Calculated properties

Co1 O2 Sn1 (space group P6₃/mmc, hexagonal) was studied in DFT (PBEsol), where its density of states within about 0.2 eV of the Fermi energy equals 0.231 states/eV per atom, its G_H equals 60.42 GPa, its polycrystalline Young's modulus (Hill) equals 161.3 GPa, its elastic tensor component C11 equals 287.9 GPa, its elastic tensor component C12 equals 123.1 GPa and its elastic tensor component C13 equals 82.06 GPa.